Computed values

| Compound | Symmetry | Case | Functional | Remark | EA [eV] | measured |
|---|---|---|---|---|---|---|
| w-aluminium nitride(10-10) surface | - | 10.8 Å film | RPBE | - | 2.80 | AlN (P63mc): electron affinity 1.9 eV |
| CdSn2O3(1 0 0) surface | #12 | 9.1 Å film | PBE0@PBE | - | 2.38 | - |
| MoSeTe | - | 2D sheet | r²SCAN | doubtful | 3.61 | - |
| copper silver sulfide (AgCuS) | #63 | (1 0 0) face, 5.8 Å film | GGA-PBEsol | - | 3.81 | - |
| CaF2 | Fm-3m | (111) surface, 15.9 Å film | GGA-PBE | - | 1.40 | - |
| LiAgF2(1 0 0) surface | #31 | 7.8 Å film | GGA-PBEsol | - | 4.71 | - |
| GaAl3PAs3(0 1 0) surface | #8 | 6.0 Å film | GGA-PBE | - | 4.98 | - |
| TiGe(0001) surface | #194 | 7.6 Å film | GGA-PBE | - | 4.41 | - |